Computed values

orthorhombic Mg2MoO5 (Cmcm) was studied in SevenNet-0 (machine-learned potential), where its lowest optical phonon at the zone centre (negative if imaginary) equals -111.9 cm⁻¹. tetragonal Nb3Mn2Fe (P4/mmm) was studied in optB88-vdW+SOC, where its density of states within about 0.2 eV of the Fermi level equals 0.664 states/eV per atom, its largest spin moment on one atom equals 0.903 μB and its largest orbital moment on one atom, in size equals 0.021 μB.